Computed values

When γ0-lithium magnesium orthosilicate is calculated with r2SCAN, the max. phonon frequency is 1042 1/cm, the highest zone-center longitudinal optical phonon frequency is 1042 1/cm, the arithmetic mean of the phonon frequencies is 470 1/cm, the Debye temperature from the mean phonon frequency is 902 K, the width of the widest forbidden frequency range between phonon bands is 176 1/cm and the ZPE is 87.5 meV/atom.
When Ba2V3O9 (P2_1, #4) is calculated with r²SCAN+U, the cV(298 K) is 0.460 kJ/(kg K).
When copper iron sulfide (I-42d, #122) (temperature: 300 K) is calculated with r2SCAN, the lattice thermal conductivity (kL) is 12 W/(m·K), the monoisotopic lattice thermal conductivity is 12 W/(m·K), the lattice thermal conductivity of a polycrystal with 100 nm grains is 4.2 W/(m·K), the phonon thermal diffusivity is 5.6 mm²/s, the CV per unit volume is 2.07 MJ/(m³ K) and the heat-capacity-weighted phonon–phonon linewidth in per cent of frequency is 3.0. Experimentally, CuFeS2 (I-42d) has a thermal conductivity of 0.065 W/(cm K) (chalcopyrite).
We ran r²SCAN+rVV10 and r²SCAN on ordered Hg0.4Cd0.6Se0.2S0.8 (I-4m2, #119) (remark: signs depend on the cell's orientation) and found that its e15 coefficient is -0.34 C/m2 and its e31 coefficient is -0.39 C/m2.
We ran HSE06+SOC on p-type transport in Sr2La2O5 (Cmce, #64) and found that its Seebeck coefficient at 600 K and a carrier concentration of 1e+18 cm⁻³ is 734 μV K⁻¹, its Seebeck coefficient at 600 K and a carrier concentration of 1e+19 cm⁻³ is 536 μV K⁻¹, its Seebeck coefficient at 600 K and a carrier concentration of 1e+20 cm⁻³ is 340 μV K⁻¹ and its Seebeck coefficient at 600 K and a carrier concentration of 1e+21 cm⁻³ is 158 μV K⁻¹.
When negative charge carriers (e⁻) in anti-NiAs-type niobium nitride is calculated with r²SCAN+SOC (remark: The undoped crystal's own electrons and holes change the coefficient by 10 μV/K or more up to 10²¹ per cm³ at 300 K, up to 10²¹ at 600 K and up to 10²¹ at 900 K, and the second set's often at heavier doping and lower temperature too. Those values, of which some even have their sign reversed, hang on the overlap, and on giving electrons and holes the same relaxation time. r2SCAN can close a real gap. HSE06 gives these bands no gap), the Seebeck coefficient at room temperature and a carrier concentration of 1e+18 cm⁻³ is 6 μV K⁻¹, the Seebeck coefficient at room temperature and a carrier concentration of 1e+19 cm⁻³ is 6 μV K⁻¹, the Seebeck coefficient at room temperature and a carrier concentration of 1e+20 cm⁻³ is 6 μV K⁻¹ and the Seebeck coefficient at room temperature and a carrier concentration of 1e+21 cm⁻³ is 5 μV K⁻¹.
When silver orthotellurate (R-3, #148) (temperature: 300 K) is calculated with r2SCAN, the 50% thermal conductivity accumulation frequency is 79 1/cm and the 90% thermal conductivity accumulation frequency is 295 1/cm.
When Ni2WSe4 (I-42m) (at 300 K) is calculated with r²SCAN+rVV10, the frequency ω at which the normalized cumulative κL of 100 nm grains reaches 50% is 45 1/cm and the frequency ω at which the normalized cumulative κL of 100 nm grains reaches 90% is 116 1/cm.
When potassium hexaiodotechnetate(IV) (P2_1/c, #14) is calculated with r²SCAN+rVV10, the centroid of the K-projected phonon DOS is 90 1/cm, the centroid of the Tc-projected phonon DOS is 152 1/cm and the centroid of the I-projected phonon DOS is 76 1/cm.
When Ba3Mn2ZrO9 (P6_3/mmc, #194) (temperature: 600 K) is calculated with r²SCAN+U, the phonon thermal conductivity in the a direction inside one 100 nm grain is 2.4 W/(m·K), the phonon thermal conductivity in the b direction inside one 100 nm grain is 2.4 W/(m·K) and the c-axis κph within one 100 nm crystallite is 2.7 W/(m·K).
We ran r2SCAN on K3BiO4 (P-1) (at 300 K) and found that its median phonon mean free path for heat conduction is 14 nm, its median heat-carrier speed is 2.0 km/s and its median τph (heat carriers) is 6.5 ps.
When epsilon-gallium selenide is calculated with r²SCAN+rVV10 and r²SCAN, the effective longitudinal optical phonon frequency is 30 meV.